Within r²SCAN+U, monoclinic Li2CoCrO4 (P2/m) is found to have a mean Bader basin volume V_Bader of Li of 2.9 Å3, a mean Bader basin volume V_Bader of Co of 7.2 Å3, a mean Bader basin volume V_Bader of Cr of 7.3 Å3 and a mean Bader basin volume V_Bader of O of 11.6 Å3.
Within r2SCAN, orthorhombic Ca3Rh2P2 (Pbcm) is found to have a mean Bader basin volume V_Bader of Ca of 13.9 Å3, a mean Bader basin volume V_Bader of Rh of 23.3 Å3 and a mean Bader basin volume V_Bader of P of 25.2 Å3.
Within r²SCAN+U, monoclinic Fr2NaVF6 (C2/m) is found to have a mean Bader basin volume V_Bader of Fr of 36.3 Å3, a mean Bader basin volume V_Bader of Na of 8.2 Å3, a mean Bader basin volume V_Bader of V of 7.7 Å3 and a mean Bader basin volume V_Bader of F of 15.2 Å3.
monoclinic RaAm(PO4)2 (C2/c) was studied in r2SCAN, where its mean Bader basin volume V_Bader of Ra equals 26.8 Å3, its mean Bader basin volume V_Bader of Am equals 15.2 Å3, its mean Bader basin volume V_Bader of P equals 2.7 Å3 and its mean Bader basin volume V_Bader of O equals 14.1 Å3.
orthorhombic TiRh6Zn5 (Cmmm) was studied in r2SCAN, where its mean Bader basin volume V_Bader of Ti equals 8.7 Å3, its mean Bader basin volume V_Bader of Rh equals 16.6 Å3 and its mean Bader basin volume V_Bader of Zn equals 10.6 Å3.
Within r2SCAN, cubic Sc2PdAl (Fm-3m) is found to have a mean Bader basin volume V_Bader of Sc of 11.7 Å3, a mean Bader basin volume V_Bader of Pd of 27.5 Å3 and a mean Bader basin volume V_Bader of Al of 24.5 Å3.
orthorhombic SrMoO3 (Ibam) was studied in r²SCAN+U, where its mean Bader basin volume V_Bader of Sr equals 16.0 Å3, its mean Bader basin volume V_Bader of Mo equals 10.2 Å3 and its mean Bader basin volume V_Bader of O equals 12.7 Å3.
monoclinic Li3SrP2 (C2/m) was studied in r2SCAN, where its mean Bader basin volume V_Bader of Li equals 3.7 Å3, its mean Bader basin volume V_Bader of Sr equals 19.7 Å3 and its mean Bader basin volume V_Bader of P equals 39.5 Å3.
monoclinic Sr2La2MgRu3O12 (P21/c) was studied in r2SCAN, where its mean Bader basin volume V_Bader of Sr equals 15.2 Å3, its mean Bader basin volume V_Bader of La equals 17.6 Å3, its mean Bader basin volume V_Bader of Mg equals 4.3 Å3, its mean Bader basin volume V_Bader of Ru equals 10.5 Å3 and its mean Bader basin volume V_Bader of O equals 11.9 Å3.
Within r2SCAN, orthorhombic AlPu3S6 (Cmc21) is found to have a mean Bader basin volume V_Bader of Al of 5.3 Å3, a mean Bader basin volume V_Bader of Pu of 20.7 Å3 and a mean Bader basin volume V_Bader of S of 29.1 Å3.
monoclinic Sr3TiTa4O15 (Pc) was studied in r2SCAN, where its mean Bader basin volume V_Bader of Sr equals 16.9 Å3, its mean Bader basin volume V_Bader of Ti equals 6.8 Å3, its mean Bader basin volume V_Bader of Ta equals 9.0 Å3 and its mean Bader basin volume V_Bader of O equals 14.2 Å3.
orthorhombic YCo2AsN (Cmcm) was studied in r2SCAN, where its mean Bader basin volume V_Bader of Y equals 13.4 Å3, its mean Bader basin volume V_Bader of Co equals 11.6 Å3, its mean Bader basin volume V_Bader of As equals 17.7 Å3 and its mean Bader basin volume V_Bader of N equals 12.3 Å3.
orthorhombic CaMg4Pd (Pmma) was studied in r2SCAN, where its mean Bader basin volume V_Bader of Ca equals 17.4 Å3, its mean Bader basin volume V_Bader of Mg equals 17.1 Å3 and its mean Bader basin volume V_Bader of Pd equals 55.1 Å3.
Within r2SCAN, rhombohedral ordered HfSb0.5As0.5 (R3m) is found to have a mean Bader basin volume V_Bader of Hf of 15.4 Å3, a mean Bader basin volume V_Bader of Sb of 30.7 Å3 and a mean Bader basin volume V_Bader of As of 25.1 Å3.
tetragonal LaFeSiN (P4/nmm) was studied in r2SCAN, where its mean Bader basin volume V_Bader of La equals 19.4 Å3, its mean Bader basin volume V_Bader of Fe equals 13.6 Å3, its mean Bader basin volume V_Bader of Si equals 13.7 Å3 and its mean Bader basin volume V_Bader of N equals 15.6 Å3.
Within r2SCAN, tetragonal YTa2Ru2 (I4/mmm) is found to have a mean Bader basin volume V_Bader of Y of 16.2 Å3, a mean Bader basin volume V_Bader of Ta of 16.9 Å3 and a mean Bader basin volume V_Bader of Ru of 25.1 Å3.
orthorhombic V5WCr6 (Cmmm) was studied in r2SCAN, where its mean Bader basin volume V_Bader of V equals 11.3 Å3, its mean Bader basin volume V_Bader of W equals 18.5 Å3 and its mean Bader basin volume V_Bader of Cr equals 13.3 Å3.
monoclinic Cu2Cd(SeO3)2Cl2 (C2/c) was studied in r²SCAN+U, where its mean Bader basin volume V_Bader of Cu equals 10.0 Å3, its mean Bader basin volume V_Bader of Cd equals 15.8 Å3, its mean Bader basin volume V_Bader of Se equals 15.4 Å3, its mean Bader basin volume V_Bader of Cl equals 26.6 Å3 and its mean Bader basin volume V_Bader of O equals 13.6 Å3.
MnCuSb (F-43m) was studied in r2SCAN, where its mean Bader basin volume V_Bader of Mn equals 13.8 Å3, its mean Bader basin volume V_Bader of Cu equals 14.9 Å3 and its mean Bader basin volume V_Bader of Sb equals 27.6 Å3.
rhombohedral Sc2Ru3Ga (R-3m) was studied in r2SCAN, where its mean Bader basin volume V_Bader of Sc equals 11.2 Å3, its mean Bader basin volume V_Bader of Ru equals 20.4 Å3 and its mean Bader basin volume V_Bader of Ga equals 14.9 Å3.
RbCu3Se2 (P-3m1) was studied in r²SCAN+rVV10, where its mean Bader basin volume V_Bader of Rb equals 28.2 Å3, its mean Bader basin volume V_Bader of Cu equals 19.4 Å3 and its mean Bader basin volume V_Bader of Se equals 35.1 Å3.
rhombohedral La8As3NS3 (R-3m) was studied in r²SCAN+rVV10, where its mean Bader basin volume V_Bader of La equals 25.5 Å3, its mean Bader basin volume V_Bader of As equals 35.0 Å3, its mean Bader basin volume V_Bader of N equals 18.2 Å3 and its mean Bader basin volume V_Bader of S equals 29.6 Å3.
Within r2SCAN, Ag5In2Sn (I4/mmm) is found to have a mean Bader basin volume V_Bader of Ag of 19.3 Å3, a mean Bader basin volume V_Bader of In of 20.0 Å3 and a mean Bader basin volume V_Bader of Sn of 21.7 Å3.
orthorhombic ZrPdPt4 (Cmcm) was studied in r2SCAN, where its mean Bader basin volume V_Bader of Zr equals 11.4 Å3, its mean Bader basin volume V_Bader of Pd equals 14.8 Å3 and its mean Bader basin volume V_Bader of Pt equals 17.3 Å3.
Within r2SCAN, orthorhombic TaNi5Pt6 (Cmmm) is found to have a mean Bader basin volume V_Bader of Ta of 11.3 Å3, a mean Bader basin volume V_Bader of Ni of 10.3 Å3 and a mean Bader basin volume V_Bader of Pt of 16.7 Å3.
Within r2SCAN, orthorhombic CmBO3 (Pnma) is found to have an average Bader volume of Cm of 16.6 Å3, a mean Bader basin volume V_Bader of B of 1.4 Å3 and a mean Bader basin volume V_Bader of O of 13.3 Å3.
Within r2SCAN, rhombohedral La6OsO12 (R-3) is found to have a mean Bader basin volume V_Bader of La of 19.0 Å3, a mean Bader basin volume V_Bader of Os of 10.6 Å3 and a mean Bader basin volume V_Bader of O of 15.0 Å3.
TiNb6Rh2 (C2/m) was studied in r2SCAN, where its mean Bader basin volume V_Bader of Ti equals 10.6 Å3, its mean Bader basin volume V_Bader of Nb equals 16.5 Å3 and its mean Bader basin volume V_Bader of Rh equals 20.9 Å3.
orthorhombic CaPbMnSe3 (Cmcm) was studied in r²SCAN+rVV10, where its mean Bader basin volume V_Bader of Ca equals 13.6 Å3, its mean Bader basin volume V_Bader of Pb equals 25.9 Å3, its mean Bader basin volume V_Bader of Mn equals 13.9 Å3 and its mean Bader basin volume V_Bader of Se equals 34.1 Å3.
hexagonal Hf3Ni2RhAl3 (P-62m) was studied in r2SCAN, where its mean Bader basin volume V_Bader of Hf equals 14.3 Å3, its mean Bader basin volume V_Bader of Ni equals 22.0 Å3, its mean Bader basin volume V_Bader of Rh equals 28.6 Å3 and its mean Bader basin volume V_Bader of Al equals 9.4 Å3.
trigonal RbInUCl6 (P-31c) was studied in r²SCAN+U, where its mean Bader basin volume V_Bader of Rb equals 29.8 Å3, its mean Bader basin volume V_Bader of In equals 32.4 Å3, its mean Bader basin volume V_Bader of U equals 19.1 Å3 and its mean Bader basin volume V_Bader of Cl equals 36.6 Å3.
Within r2SCAN, monoclinic Ca3Zn2Ga4 (C2/m) is found to have a mean Bader basin volume V_Bader of Ca of 14.4 Å3, a mean Bader basin volume V_Bader of Zn of 21.9 Å3 and a mean Bader basin volume V_Bader of Ga of 26.5 Å3.